Simulation summary

## H_i in a-In-Sn-O (In:Sn = 1:1)
r2SCAN results
remark: a learned potential made the glass; probably too shallow; leaves out levels buried in the valence band
standard deviation over sites of the occupied Kohn-Sham level of H, charge -1: 0.25 eV